Relaxed structures from a DFT study of MoO(PhEt) adsorbed on Mo(321) precovered with 13.2 O per nm²

They can include metastable forms and reference structures, such as a clean host or a free molecule. Learned potentials proposed many of the starting structures, and made any amorphous part.

A slab (C8H10Mo100O23), relaxed in rev-vdW-DF2 with the first 45 atoms held:
141
Lattice="13.6343 0 0 -5.9991 12.2436 0 0 0 25" pbc="T T F"
Mo 0 0 6
Mo 2.363 1.36 6
Mo 4.727 2.721 6
Mo 7.09 4.081 6
Mo 9.453 5.442 6
Mo -1.818 6.802 6
Mo 0.545 8.162 6
Mo 2.909 9.523 6
Mo 5.272 10.883 6
Mo 9.271 0.291 6.841
Mo 11.635 1.652 6.841
Mo 0.364 3.012 6.841
Mo 2.727 4.373 6.841
Mo 5.09 5.733 6.841
Mo 7.453 7.093 6.841
Mo -3.818 8.454 6.841
Mo -1.454 9.814 6.841
Mo 0.909 11.175 6.841
Mo 4.908 0.583 7.683
Mo 7.272 1.943 7.683
Mo 9.635 3.304 7.683
Mo -1.636 4.664 7.683
Mo 0.727 6.025 7.683
Mo 3.09 7.385 7.683
Mo 5.454 8.745 7.683
Mo 7.817 10.106 7.683
Mo -3.454 11.466 7.683
Mo 0.545 0.875 8.525
Mo 2.909 2.235 8.525
Mo 5.272 3.595 8.525
Mo 7.635 4.956 8.525
Mo 9.998 6.316 8.525
Mo -1.272 7.677 8.525
Mo 1.091 9.037 8.525
Mo 3.454 10.397 8.525
Mo 5.817 11.758 8.525
Mo 9.817 1.166 9.366
Mo 12.18 2.526 9.366
Mo 0.909 3.887 9.366
Mo 3.272 5.247 9.366
Mo 5.636 6.608 9.366
Mo 7.999 7.968 9.366
Mo -3.272 9.328 9.366
Mo -0.909 10.689 9.366
Mo 1.454 12.049 9.366
Mo 3.068 0.084 10.182
Mo 5.44 1.449 10.179
Mo 7.809 2.817 10.185
Mo 10.179 4.181 10.187
Mo -1.091 5.534 10.197
Mo 1.274 6.907 10.214
Mo 3.628 8.262 10.182
Mo 5.981 9.614 10.215
Mo -5.295 10.969 10.206
Mo 3.46 3.103 11.039
Mo 5.822 4.466 11.046
Mo 3.993 11.298 11.043
Mo 12.364 0.394 11.062
Mo 1.083 1.748 11.065
Mo 8.183 5.841 11.064
Mo -3.091 7.203 11.068
Mo -0.721 8.548 11.061
Mo 1.639 9.913 11.056
Mo 7.957 0.691 11.905
Mo 10.338 2.05 11.903
Mo 1.447 4.75 11.906
Mo 3.802 6.108 11.889
Mo 6.131 7.457 11.914
Mo -2.756 10.202 11.909
Mo -0.401 11.558 11.897
Mo -0.933 3.402 11.967
Mo 8.489 8.836 11.972
Mo 3.64 0.999 12.711
Mo 6.021 2.329 12.729
Mo 8.391 3.708 12.73
Mo 10.772 5.091 12.742
Mo -0.51 6.444 12.743
Mo 4.152 9.205 12.746
Mo 1.895 7.851 12.774
Mo 6.527 10.518 12.787
Mo -4.733 11.869 12.754
Mo 10.366 0.011 13.599
Mo 12.767 1.283 13.635
Mo 1.498 2.623 13.635
Mo 3.886 3.889 13.61
Mo 6.261 5.258 13.629
Mo 8.576 6.702 13.645
Mo -2.671 8.078 13.644
Mo -0.258 9.433 13.602
Mo 2.025 10.889 13.599
O 2.38 0.554 14.246
O 4.695 1.933 14.242
O 7.06 3.34 14.236
O 9.435 4.699 14.223
O -1.846 6.11 14.236
O 0.593 7.345 14.251
O 7.601 11.455 14.271
Mo 1.682 5.506 14.391
Mo 4.122 6.694 14.384
O 5.213 10.007 14.375
Mo -2.54 10.95 14.414
Mo 5.824 0.134 14.541
Mo 10.522 2.825 14.524
Mo 6.362 8.199 14.496
Mo 8.162 1.507 14.599
Mo 8.739 9.588 14.605
Mo -0.725 4.17 14.665
O 11.355 1.067 15.04
O 2.485 3.765 15.026
O -1.665 9.239 15.02
O 0.598 10.625 15.04
O 0.106 2.4 15.077
O 4.853 4.981 15.079
O 7.164 6.432 15.057
O 9.566 7.816 15.068
O 3.004 11.989 15.051
Mo 3.603 8.979 15.32
O 0.406 5.179 15.81
O -3.817 10.581 15.81
O 6.732 1.015 15.9
O 9.174 2.435 15.89
O 11.553 3.797 15.889
O 7.337 9.087 15.857
H 0.821 8.578 16.599
H 6.241 11.331 16.727
H 2.211 6.498 16.84
C 1.88 8.656 16.846
C 2.68 7.482 16.919
H 1.824 10.804 17.142
H 4.697 6.712 17.248
C 4.068 7.604 17.184
C 2.45 9.912 17.183
H 3.864 12.166 17.273
C 4.643 8.889 17.422
C 3.824 10.05 17.5
H 5.717 8.964 17.59
C 5.893 11.566 17.742
C 4.381 11.402 17.871
H 12.167 0.365 17.951
H 6.446 10.926 18.447
H 4.073 11.587 18.918

A slab (C8H10Mo100O23), relaxed in rev-vdW-DF2 with the first 45 atoms held:
141
Lattice="13.6343 0 0 -5.9991 12.2436 0 0 0 25" pbc="T T F"
Mo 0 0 6
Mo 2.363 1.36 6
Mo 4.727 2.721 6
Mo 7.09 4.081 6
Mo 9.453 5.442 6
Mo -1.818 6.802 6
Mo 0.545 8.162 6
Mo 2.909 9.523 6
Mo 5.272 10.883 6
Mo 9.271 0.291 6.841
Mo 11.635 1.652 6.841
Mo 0.364 3.012 6.841
Mo 2.727 4.373 6.841
Mo 5.09 5.733 6.841
Mo 7.453 7.093 6.841
Mo -3.818 8.454 6.841
Mo -1.454 9.814 6.841
Mo 0.909 11.175 6.841
Mo 4.908 0.583 7.683
Mo 7.272 1.943 7.683
Mo 9.635 3.304 7.683
Mo -1.636 4.664 7.683
Mo 0.727 6.025 7.683
Mo 3.09 7.385 7.683
Mo 5.454 8.745 7.683
Mo 7.817 10.106 7.683
Mo -3.454 11.466 7.683
Mo 0.545 0.875 8.525
Mo 2.909 2.235 8.525
Mo 5.272 3.595 8.525
Mo 7.635 4.956 8.525
Mo 9.998 6.316 8.525
Mo -1.272 7.677 8.525
Mo 1.091 9.037 8.525
Mo 3.454 10.397 8.525
Mo 5.817 11.758 8.525
Mo 9.817 1.166 9.366
Mo 12.18 2.526 9.366
Mo 0.909 3.887 9.366
Mo 3.272 5.247 9.366
Mo 5.636 6.608 9.366
Mo 7.999 7.968 9.366
Mo -3.272 9.328 9.366
Mo -0.909 10.689 9.366
Mo 1.454 12.049 9.366
Mo 3.069 0.079 10.198
Mo 5.437 1.446 10.177
Mo 7.813 2.818 10.178
Mo 10.179 4.182 10.186
Mo -1.091 5.542 10.193
Mo 1.271 6.906 10.216
Mo 3.629 8.261 10.187
Mo 5.977 9.615 10.211
Mo -5.295 10.97 10.207
Mo 3.454 3.098 11.045
Mo 5.822 4.468 11.04
Mo 4.001 11.296 11.034
Mo 12.365 0.391 11.068
Mo 1.084 1.749 11.065
Mo 8.183 5.839 11.06
Mo -3.088 7.203 11.067
Mo -0.724 8.561 11.074
Mo 1.639 9.911 11.052
Mo 7.964 0.692 11.89
Mo 10.339 2.051 11.904
Mo 1.444 4.754 11.909
Mo 3.8 6.103 11.884
Mo 6.133 7.458 11.924
Mo 8.488 8.834 11.929
Mo -0.4 11.566 11.903
Mo -0.93 3.404 11.953
Mo -2.773 10.2 11.969
Mo 3.632 0.99 12.738
Mo 6.016 2.363 12.693
Mo 8.396 3.701 12.726
Mo 10.766 5.084 12.743
Mo -0.507 6.444 12.742
Mo 1.892 7.847 12.78
Mo 4.154 9.203 12.754
Mo 6.521 10.508 12.791
Mo -4.725 11.869 12.764
Mo 10.361 0.025 13.585
Mo 12.747 1.293 13.642
Mo 1.495 2.615 13.648
Mo 3.887 3.884 13.615
Mo 6.261 5.255 13.62
Mo 8.569 6.712 13.643
Mo -2.667 8.078 13.636
Mo -0.261 9.451 13.62
Mo 2.071 10.868 13.576
O 2.306 0.643 14.243
O 4.737 1.943 14.235
O 7.066 3.312 14.229
O 9.428 4.703 14.227
O -1.828 6.073 14.237
O 0.583 7.358 14.252
O 7.603 11.434 14.267
Mo 5.817 0.125 14.404
Mo 1.671 5.498 14.41
Mo 4.122 6.685 14.368
O 5.222 9.98 14.39
Mo 8.179 1.512 14.537
Mo 6.378 8.195 14.545
Mo 8.719 9.566 14.515
Mo 10.529 2.846 14.568
Mo -0.716 4.178 14.615
Mo -2.551 10.952 14.655
O 2.486 3.761 15.038
O 9.571 7.814 15.048
O 0.664 10.665 15.006
O 2.979 12.006 15.038
O 11.34 1.072 15.053
O 0.092 2.402 15.076
O 4.86 4.974 15.073
O 7.17 6.413 15.063
O -1.667 9.206 15.058
Mo 3.61 8.951 15.326
O 0.394 5.174 15.814
O -1.46 11.994 15.803
O 9.099 2.393 15.885
O 11.549 3.79 15.884
O 7.347 9.068 15.87
O -3.902 10.538 15.879
H 0.821 8.564 16.596
H 6.25 11.285 16.711
H 2.201 6.473 16.845
C 1.879 8.634 16.845
C 2.674 7.456 16.922
H 1.829 10.777 17.146
C 4.061 7.573 17.193
C 2.456 9.886 17.187
H 4.686 6.678 17.256
H 3.881 12.135 17.262
C 4.642 8.854 17.433
C 3.83 10.021 17.503
H 5.715 8.925 17.607
C 5.908 11.528 17.727
H 12.189 0.327 17.928
C 4.396 11.371 17.865
H 6.462 10.891 18.431
H 4.093 11.565 18.912

A slab (C8H10Mo100O23), relaxed in rev-vdW-DF2 with the first 45 atoms held:
141
Lattice="13.6343 0 0 -5.9991 12.2436 0 0 0 25" pbc="T T F"
Mo 0 0 6
Mo 2.363 1.36 6
Mo 4.727 2.721 6
Mo 7.09 4.081 6
Mo 9.453 5.442 6
Mo -1.818 6.802 6
Mo 0.545 8.162 6
Mo 2.909 9.523 6
Mo 5.272 10.883 6
Mo 9.271 0.291 6.841
Mo 11.635 1.652 6.841
Mo 0.364 3.012 6.841
Mo 2.727 4.373 6.841
Mo 5.09 5.733 6.841
Mo 7.453 7.093 6.841
Mo -3.818 8.454 6.841
Mo -1.454 9.814 6.841
Mo 0.909 11.175 6.841
Mo 4.908 0.583 7.683
Mo 7.272 1.943 7.683
Mo 9.635 3.304 7.683
Mo -1.636 4.664 7.683
Mo 0.727 6.025 7.683
Mo 3.09 7.385 7.683
Mo 5.454 8.745 7.683
Mo 7.817 10.106 7.683
Mo -3.454 11.466 7.683
Mo 0.545 0.875 8.525
Mo 2.909 2.235 8.525
Mo 5.272 3.595 8.525
Mo 7.635 4.956 8.525
Mo 9.998 6.316 8.525
Mo -1.272 7.677 8.525
Mo 1.091 9.037 8.525
Mo 3.454 10.397 8.525
Mo 5.817 11.758 8.525
Mo 9.817 1.166 9.366
Mo 12.18 2.526 9.366
Mo 0.909 3.887 9.366
Mo 3.272 5.247 9.366
Mo 5.636 6.608 9.366
Mo 7.999 7.968 9.366
Mo -3.272 9.328 9.366
Mo -0.909 10.689 9.366
Mo 1.454 12.049 9.366
Mo 3.068 0.088 10.187
Mo 5.437 1.449 10.186
Mo 7.807 2.817 10.184
Mo 10.178 4.173 10.188
Mo -1.089 5.534 10.196
Mo 1.275 6.908 10.214
Mo 3.633 8.262 10.185
Mo 5.98 9.616 10.219
Mo -5.301 10.973 10.189
Mo 3.461 3.104 11.044
Mo 3.995 11.299 11.037
Mo 12.362 0.396 11.062
Mo 1.087 1.754 11.059
Mo 5.821 4.471 11.05
Mo 8.18 5.844 11.065
Mo -3.087 7.187 11.052
Mo -0.722 8.551 11.062
Mo 1.632 9.913 11.066
Mo 7.957 0.687 11.899
Mo 10.329 2.049 11.914
Mo 1.452 4.754 11.902
Mo 3.806 6.114 11.894
Mo 6.141 7.467 11.943
Mo 8.519 8.842 11.908
Mo -2.77 10.194 11.902
Mo -0.42 11.554 11.924
Mo -0.932 3.401 11.968
Mo 3.637 0.966 12.741
Mo 6.015 2.329 12.73
Mo 8.395 3.713 12.725
Mo 10.77 5.088 12.744
Mo -0.507 6.447 12.738
Mo -4.731 11.888 12.731
Mo 1.9 7.85 12.77
Mo 4.15 9.204 12.753
Mo 6.53 10.516 12.789
Mo 12.767 1.308 13.621
Mo 1.495 2.628 13.635
Mo 3.889 3.881 13.616
Mo 6.26 5.256 13.633
Mo 8.577 6.706 13.649
Mo -2.651 8.05 13.615
Mo -0.308 9.451 13.615
Mo 2.022 10.894 13.596
Mo 4.395 12.226 13.594
O 2.331 0.559 14.243
O 4.689 1.951 14.247
O 7.068 3.333 14.224
O 9.418 4.726 14.22
O -1.827 6.076 14.244
O 0.6 7.351 14.244
O 7.679 11.367 14.279
Mo 1.694 5.509 14.385
Mo 4.119 6.686 14.396
Mo 8.75 9.562 14.391
O 5.194 10.049 14.374
Mo 8.171 1.489 14.536
Mo -2.511 10.97 14.541
Mo 5.819 0.145 14.606
Mo 10.506 2.811 14.562
Mo 6.351 8.209 14.555
Mo -0.726 4.189 14.657
O 11.368 1.062 15.036
O 2.485 3.765 15.029
O 9.583 7.848 15.032
O -1.723 9.202 15.044
O 0.622 10.614 15.04
O 3.026 11.979 15.035
O 0.099 2.406 15.068
O 4.855 4.975 15.084
O 7.158 6.442 15.066
Mo 3.614 8.973 15.332
O 0.415 5.184 15.801
O 7.406 9.12 15.789
O 6.814 1.064 15.902
O 9.187 2.433 15.893
O 11.554 3.801 15.887
O -1.65 11.867 15.894
H 0.821 8.612 16.605
H 6.257 11.31 16.712
H 2.184 6.514 16.86
C 2.663 7.493 16.939
C 1.88 8.675 16.855
H 1.845 10.826 17.145
C 4.053 7.601 17.196
C 2.463 9.927 17.189
H 4.672 6.701 17.261
H 3.889 12.166 17.274
C 4.646 8.881 17.43
C 3.838 10.051 17.505
H 5.719 8.943 17.608
C 5.919 11.553 17.73
H 12.201 0.351 17.933
C 4.407 11.399 17.87
H 6.471 10.913 18.434
H 4.107 11.588 18.919

A slab (C8H10Mo100O23), relaxed in rev-vdW-DF2 with the first 45 atoms held:
141
Lattice="13.6343 0 0 -5.9991 12.2436 0 0 0 25" pbc="T T F"
Mo 0 0 6
Mo 2.363 1.36 6
Mo 4.727 2.721 6
Mo 7.09 4.081 6
Mo 9.453 5.442 6
Mo -1.818 6.802 6
Mo 0.545 8.162 6
Mo 2.909 9.523 6
Mo 5.272 10.883 6
Mo 9.271 0.291 6.841
Mo 11.635 1.652 6.841
Mo 0.364 3.012 6.841
Mo 2.727 4.373 6.841
Mo 5.09 5.733 6.841
Mo 7.453 7.093 6.841
Mo -3.818 8.454 6.841
Mo -1.454 9.814 6.841
Mo 0.909 11.175 6.841
Mo 4.908 0.583 7.683
Mo 7.272 1.943 7.683
Mo 9.635 3.304 7.683
Mo -1.636 4.664 7.683
Mo 0.727 6.025 7.683
Mo 3.09 7.385 7.683
Mo 5.454 8.745 7.683
Mo 7.817 10.106 7.683
Mo -3.454 11.466 7.683
Mo 0.545 0.875 8.525
Mo 2.909 2.235 8.525
Mo 5.272 3.595 8.525
Mo 7.635 4.956 8.525
Mo 9.998 6.316 8.525
Mo -1.272 7.677 8.525
Mo 1.091 9.037 8.525
Mo 3.454 10.397 8.525
Mo 5.817 11.758 8.525
Mo 9.817 1.166 9.366
Mo 12.18 2.526 9.366
Mo 0.909 3.887 9.366
Mo 3.272 5.247 9.366
Mo 5.636 6.608 9.366
Mo 7.999 7.968 9.366
Mo -3.272 9.328 9.366
Mo -0.909 10.689 9.366
Mo 1.454 12.049 9.366
Mo 3.067 0.084 10.196
Mo 5.437 1.448 10.184
Mo 7.81 2.814 10.183
Mo 10.181 4.176 10.185
Mo -1.089 5.538 10.196
Mo 1.276 6.907 10.217
Mo 3.636 8.266 10.191
Mo 5.976 9.618 10.199
Mo -5.296 10.971 10.196
Mo 3.459 3.103 11.044
Mo 3.994 11.305 11.03
Mo 12.367 0.398 11.055
Mo 1.089 1.75 11.061
Mo 5.824 4.471 11.051
Mo 8.188 5.83 11.052
Mo -3.09 7.195 11.062
Mo -0.729 8.552 11.076
Mo 1.633 9.916 11.062
Mo 7.953 0.688 11.909
Mo 10.336 2.054 11.911
Mo 1.448 4.75 11.904
Mo 3.808 6.107 11.897
Mo 6.154 7.468 11.899
Mo 8.489 8.829 11.924
Mo -2.786 10.19 11.94
Mo -0.414 11.554 11.919
Mo -0.929 3.404 11.963
Mo 3.635 0.966 12.743
Mo 6.022 2.334 12.722
Mo 8.401 3.711 12.724
Mo 10.776 5.096 12.744
Mo -0.502 6.447 12.74
Mo 1.897 7.852 12.778
Mo 4.149 9.217 12.755
Mo 6.518 10.556 12.757
Mo -4.736 11.855 12.758
Mo 10.397 0.025 13.576
Mo 12.763 1.316 13.623
Mo 1.495 2.619 13.641
Mo 3.884 3.866 13.616
Mo 6.266 5.252 13.637
Mo 8.601 6.677 13.635
Mo -2.7 8.065 13.642
Mo -0.294 9.457 13.626
Mo 2.057 10.884 13.59
O 2.321 0.588 14.247
O 4.698 1.952 14.233
O 7.065 3.351 14.222
O 9.432 4.711 14.229
O -1.831 6.102 14.239
O 0.588 7.361 14.247
Mo 6.389 8.173 14.314
O 7.616 11.386 14.273
Mo 1.679 5.498 14.409
Mo 4.079 6.627 14.394
O 5.31 9.925 14.4
Mo 8.763 9.596 14.537
Mo 5.834 0.131 14.55
Mo 8.162 1.494 14.567
Mo 10.504 2.832 14.563
Mo -2.518 10.981 14.596
Mo -0.733 4.18 14.66
O 11.365 1.075 15.034
O 2.482 3.751 15.035
O -1.695 9.198 15.047
O 0.658 10.615 15.03
O 3.044 11.992 15.026
O 0.097 2.409 15.076
O 4.866 4.949 15.086
O 7.159 6.491 15.05
O 9.522 7.811 15.065
Mo 3.663 8.941 15.313
O 0.406 5.184 15.818
O 6.82 1.083 15.897
O 9.189 2.445 15.906
O 11.552 3.819 15.899
O -3.974 10.472 15.885
O -1.551 11.92 15.887
H 6.452 11.134 16.546
H 0.888 8.717 16.667
H 2.142 6.549 16.872
C 2.677 7.5 16.94
C 1.956 8.721 16.882
C 4.081 7.527 17.146
H 4.65 6.595 17.198
C 2.621 9.941 17.185
H 2.053 10.873 17.152
H 4.167 12.096 17.207
C 4.748 8.774 17.367
H 5.826 8.771 17.535
C 4.011 9.988 17.461
C 6.177 11.378 17.582
H 12.529 0.157 17.772
C 4.667 11.307 17.79
H 6.729 10.707 18.258
H 4.425 11.521 18.848

A slab (C8H10Mo100O23), relaxed in rev-vdW-DF2 with the first 45 atoms held:
141
Lattice="13.6343 0 0 -5.9991 12.2436 0 0 0 25" pbc="T T F"
Mo 0 0 6
Mo 2.363 1.36 6
Mo 4.727 2.721 6
Mo 7.09 4.081 6
Mo 9.453 5.442 6
Mo -1.818 6.802 6
Mo 0.545 8.162 6
Mo 2.909 9.523 6
Mo 5.272 10.883 6
Mo 9.271 0.291 6.841
Mo 11.635 1.652 6.841
Mo 0.364 3.012 6.841
Mo 2.727 4.373 6.841
Mo 5.09 5.733 6.841
Mo 7.453 7.093 6.841
Mo -3.818 8.454 6.841
Mo -1.454 9.814 6.841
Mo 0.909 11.175 6.841
Mo 4.908 0.583 7.683
Mo 7.272 1.943 7.683
Mo 9.635 3.304 7.683
Mo -1.636 4.664 7.683
Mo 0.727 6.025 7.683
Mo 3.09 7.385 7.683
Mo 5.454 8.745 7.683
Mo 7.817 10.106 7.683
Mo -3.454 11.466 7.683
Mo 0.545 0.875 8.525
Mo 2.909 2.235 8.525
Mo 5.272 3.595 8.525
Mo 7.635 4.956 8.525
Mo 9.998 6.316 8.525
Mo -1.272 7.677 8.525
Mo 1.091 9.037 8.525
Mo 3.454 10.397 8.525
Mo 5.817 11.758 8.525
Mo 9.817 1.166 9.366
Mo 12.18 2.526 9.366
Mo 0.909 3.887 9.366
Mo 3.272 5.247 9.366
Mo 5.636 6.608 9.366
Mo 7.999 7.968 9.366
Mo -3.272 9.328 9.366
Mo -0.909 10.689 9.366
Mo 1.454 12.049 9.366
Mo 3.631 8.26 10.132
Mo 3.135 0.081 10.229
Mo 7.832 2.806 10.195
Mo 10.162 4.149 10.211
Mo -1.124 5.532 10.197
Mo 1.253 6.889 10.153
Mo 5.999 9.627 10.189
Mo -5.251 10.961 10.184
Mo 5.483 1.454 10.256
Mo 12.372 0.422 11.014
Mo 1.109 1.783 10.984
Mo 5.849 4.471 11.041
Mo 8.171 5.811 11.033
Mo 1.614 9.923 11.013
Mo 3.483 3.125 11.059
Mo -3.106 7.178 11.062
Mo -0.75 8.548 11.077
Mo 4.011 11.298 11.076
Mo 8.092 0.672 11.942
Mo -0.917 3.465 11.898
Mo 1.46 4.796 11.858
Mo 3.816 6.111 11.858
Mo 6.144 7.469 11.862
Mo 8.529 8.827 11.914
Mo 10.396 2.031 12.012
Mo -2.703 10.177 12.104
Mo -0.284 11.566 12.097
Mo 1.859 7.785 12.625
Mo 4.171 9.128 12.633
Mo -4.669 11.866 12.623
Mo 3.583 1.127 12.709
Mo 6.098 2.35 12.713
Mo -0.52 6.348 12.741
Mo 6.574 10.508 12.736
Mo 8.367 3.671 12.768
Mo 10.673 5.004 12.828
Mo -0.619 1.369 13.436
Mo 1.62 2.65 13.474
Mo 1.993 10.619 13.55
Mo 3.978 4.195 13.567
Mo 8.52 6.715 13.573
O 5.351 0.808 13.741
Mo 6.214 5.326 13.717
Mo -2.681 7.867 13.672
Mo -0.345 9.089 13.71
O -1.457 10.786 13.664
Mo 4.496 12.022 13.787
O -1.854 5.992 14.24
O 0.647 7.337 14.178
O 2.87 8.77 14.174
O 5.202 9.954 14.166
Mo 4.088 7.063 14.312
O 6.378 11.962 14.269
Mo 6.497 8.372 14.446
Mo -4.68 9.569 14.491
Mo 1.671 5.541 14.554
O -4.891 11.649 14.635
Mo 8.51 1.211 14.691
O 2.842 1.397 14.655
Mo 10.629 2.826 14.881
Mo -0.749 4.335 14.877
Mo -2.95 11.667 14.922
Mo 8.38 4.554 15.01
O 9.507 7.664 15.041
O 3.035 11.491 14.959
O -1.067 2.386 15.12
O 1.116 3.612 15.101
O -1.583 8.594 15.08
O 0.723 10.217 15.155
Mo 0.223 12.033 15.267
O 10.408 1.006 15.463
C 4.955 4.237 15.771
O 7.473 9.084 15.82
H 4.45 2.166 15.944
H 6.194 2.517 15.913
O 8.886 2.885 15.906
C 3.546 4.681 15.902
C 6.044 5.195 15.944
O 0.208 5.591 15.933
O 11.249 4.263 15.995
O -3.46 10.262 15.965
O -1.444 12.107 16.082
C 5.661 6.592 16.17
C 5.222 2.854 16.308
H 2.916 3.899 16.344
C 3.251 6.069 16.323
O 7.373 0.543 16.376
C 4.337 6.969 16.544
H 6.466 7.248 16.53
H 6.866 4.84 16.625
H 2.322 6.28 16.868
H 4.168 7.927 17.042
C 5.261 2.809 17.841
H 5.446 1.779 18.177
H 4.304 3.141 18.271
H 6.06 3.444 18.251
